DFT results

| Crystal | Symmetry | Theory | Formation energy from the elements [eV/atom] |
|---|---|---|---|
| La3Ag11 | Immm | DFT (r2SCAN) | -0.21 |